Simulation summary

1. non-crystalline SiO2 with 4.1 surface OH groups per square nanometer, reaction O-H* + Hf(OiPr)4 → O-Hf(OiPr)3* + iPrOH (Hf(OiPr)4 = tetraisopropoxohafnium) at a full inhibitor layer of (dimethylamino)trimethylsilane (bound by SiMe3(NMe2) + H* → SiC3H9* + C2H7N; 2.8 per nm²), less one molecule per cell,, 1.45 nm² cell, gas at 10 Pa: transition-state theory on HSE06-D3(BJ)//r2SCAN+rVV10 (remark: not checked against measurements; crowded by its periodic images; from a constrained structure, not a true saddle; one patch of a glass that a learned potential made; the slab has a lower form; with estimated vibrations) log10 of the net turnover frequency in s⁻¹ at 150 °C, neglecting competing reactions 2.8, log10 of the net turnover frequency in s⁻¹ at 250 °C, neglecting competing reactions 1.3, log10 of the net turnover frequency in s⁻¹ at 350 °C, neglecting competing reactions 0.3
2. bare Ru(0001) surface, reaction HfCp(NMe2)3 → Hf(C5H5)(NMe2)2* + NMe2* (HfCp(NMe2)3 = (cyclopentadienyl)tris(dimethylamido)hafnium) at a full inhibitor layer of 1,2,4-triazole (bound by triazole → C2H3N3*; 3.8 per nm²), 1.57 nm² cell, gas at 10 Pa: transition-state theory on r2SCAN+rVV10 (remark: not checked against measurements; a structure isn't fully relaxed; from a constrained structure, not a true saddle; the final products' energy is unknown; the inhibitors move aside, over an unknown barrier; with estimated vibrations) log10 of the net turnover frequency in s⁻¹ at 150 °C, neglecting competing reactions -27.3, log10 of the net turnover frequency in s⁻¹ at 250 °C, neglecting competing reactions -23.4, log10 of the net turnover frequency in s⁻¹ at 350 °C, neglecting competing reactions -20.7
3. non-crystalline Si3N4 with 4.3 surface NH2 and 4.3 surface NH per square nanometer, reaction N-H* + HfCp(NMe2)3 → N-Hf(C5H5)(NMe2)2* + HNMe2 (HfCp(NMe2)3 = (cyclopentadienyl)tris(dimethylamido)hafnium) at a full inhibitor layer of butanoic acid (bound by nPrCOOH + NH2* → C4H7O2* + NH3; 4.3 per nm²), 1.16 nm² cell, gas at 10 Pa: transition-state theory on optB88-vdW//r2SCAN+rVV10 (remark: not checked against measurements; from a constrained structure, not a true saddle; its edge-sharing tetrahedra may be unusually reactive; one patch of a glass that a learned potential made; the final products' energy is unknown; the slab has a lower form; with estimated vibrations) log10 of the net turnover frequency in s⁻¹ at 150 °C, neglecting competing reactions -60.7, log10 of the net turnover frequency in s⁻¹ at 250 °C, neglecting competing reactions -49.9, log10 of the net turnover frequency in s⁻¹ at 350 °C, neglecting competing reactions -42.6
4. bare TiN(100) surface, reaction [C6H6N]* + WF6 → F* + [C6H6N]WF5 at a full inhibitor layer of aniline (bound by aniline → C6H6N* + ½ H2; 4.5 per nm²), 1.78 nm² cell, gas at 10 Pa: transition-state theory on rev-vdW-DF2//r2SCAN+rVV10 (remark: not checked against measurements; from a constrained structure, not a true saddle; in the adsorbed product the ligand only bridges to the surface; other bonds change too; the top may be a constrained point on the way into the layer; with estimated vibrations) log10 of the net turnover frequency in s⁻¹ at 250 °C, neglecting competing reactions -15.3, log10 of the net turnover frequency in s⁻¹ at 400 °C, neglecting competing reactions -11.8, log10 of the net turnover frequency in s⁻¹ at 550 °C, neglecting competing reactions -9.5
5. bare W(110) surface, reaction Mo(NtBu)2(NMe2)2 → Mo(NtBu)2(NMe2)* + NMe2* (Mo(NtBu)2(NMe2)2 = bis(tert-butylimido)bis(dimethylamido)molybdenum) at a full inhibitor layer of 3-hexyne (bound by hexyne → C6H9* + ½ H2; 3.4 per nm²), less one molecule per cell,, 1.48 nm² cell, gas at 10 Pa: transition-state theory on r2SCAN+rVV10 (remark: not checked against measurements; a higher saddle may lie on the way; a product has no bond to the surface, and might desorb; other bonds change too; the inhibitors move aside, over an unknown barrier; with estimated vibrations) log10 of the net turnover frequency in s⁻¹ at 150 °C, neglecting competing reactions -43.2, log10 of the net turnover frequency in s⁻¹ at 250 °C, neglecting competing reactions -36.2, log10 of the net turnover frequency in s⁻¹ at 350 °C, neglecting competing reactions -31.5
6. non-crystalline HfO2 with 6.7 surface OH groups per square nanometer, reaction O-H* + HfCl4 → O-HfCl3* + HCl at a full inhibitor layer of bis(dimethylamino)dimethylsilane (bound by SiMe2(NMe2)2 + H* → SiC4H12N* + C2H7N; 1.7 per nm²), 1.19 nm² cell, gas at 10 Pa: transition-state theory on optB88-vdW//r2SCAN+rVV10 (remark: not checked against measurements; one patch of a glass that a learned potential made; other bonds change too; with estimated vibrations) log10 of the net turnover frequency in s⁻¹ at 150 °C, neglecting competing reactions -4.9, log10 of the net turnover frequency in s⁻¹ at 250 °C, neglecting competing reactions -1.4, log10 of the net turnover frequency in s⁻¹ at 350 °C, neglecting competing reactions 0.9
7. non-crystalline Al2O3 with 7.2 surface OH groups per square nanometer, reaction O-H* + GaCl3 → O-GaCl2* + HCl at a full inhibitor layer of (dimethylamino)trimethylsilane (bound by SiMe3(NMe2) + H* → SiC3H9* + C2H7N; 2.7 per nm²), less one molecule per cell,, 1.11 nm² cell, gas at 10 Pa: transition-state theory on r2SCAN+rVV10 (remark: not checked against measurements; from a constrained structure, not a true saddle; one patch of a glass that a learned potential made; the slab has a lower form; the true top may be higher; with estimated vibrations) log10 of the net turnover frequency in s⁻¹ at 150 °C, neglecting competing reactions -1.6, log10 of the net turnover frequency in s⁻¹ at 250 °C, neglecting competing reactions 1.2, log10 of the net turnover frequency in s⁻¹ at 350 °C, neglecting competing reactions 3.1
8. bare Cu(111) surface, reaction RuO4 → RuO4* (between the inhibitors) at a full inhibitor layer of 1,2,4-triazole (bound by triazole → C2H2N3* + ½ H2; 5.4 per nm²), 1.48 nm² cell, gas at 10 Pa: transition-state theory on rev-vdW-DF2//r2SCAN+rVV10 (remark: not checked against measurements; a structure isn't fully relaxed; from a constrained structure, not a true saddle; the inhibitors move aside, over an unknown barrier; the top may be a constrained point on the way into the layer; with estimated vibrations) log10 of the net turnover frequency in s⁻¹ at 150 °C, neglecting competing reactions -1.3, log10 of the net turnover frequency in s⁻¹ at 250 °C, neglecting competing reactions -1.3, log10 of the net turnover frequency in s⁻¹ at 350 °C, neglecting competing reactions -2.8